DFT results

Q: What does PET-OMAD-S (machine-learned potential) give for IrRhAg6 in P-6m2?
A: The E_form is 0.34 eV atom⁻¹.

Task: estimate the DFT-PBEsol result for BaSrSbCl in P4/mmm.
Answer: E_form -1.60 eV atom⁻¹

Task: estimate the PW91 result for Ag2In in P6_3/mmc (remark: doubtful: it includes the strain energy of another functional's geometry).
Answer: E_form -0.01 eV atom⁻¹

Q: What does LAK give for Ag2Sb8O21 in C2/m (remark: doubtful: it includes the strain energy of another functional's geometry)?
A: The E_form is -1.34 eV atom⁻¹.

Q: What does PET-MAD-S 1.6 (machine-learned potential) give for SiGe5N8 in Pm?
A: The E_form is -0.37 eV atom⁻¹.

Q: What does rVV10 give for CrPS3 in C2/m?
A: The E_form is -0.46 eV atom⁻¹.

Task: estimate the rev-vdW-DF2 result for Ti2WAl5 in Pmm2 (remark: doubtful: it includes the strain energy of another functional's geometry).
Answer: E_form -0.27 eV atom⁻¹

Task: estimate the PET-OMat-S (machine-learned potential) result for InAlTe3 in P6_3/mmc.
Answer: E_form -0.20 eV atom⁻¹

Q: What does AM05 give for Al2PAs in Cm?
A: The E_form is -0.47 eV atom⁻¹.

Task: estimate the PW91 result for CrSn2 in P6_422 (remark: not the ground state; doubtful: it includes the strain energy of another functional's geometry).
Answer: E_form 0.41 eV atom⁻¹

Task: estimate the DFT-PBE result for CoNi2CuAl4 in Pmmm.
Answer: E_form -0.53 eV atom⁻¹

Task: estimate the PET-MAD-S 1.6 (machine-learned potential) result for CdMgPF in P-6m2.
Answer: E_form -1.32 eV atom⁻¹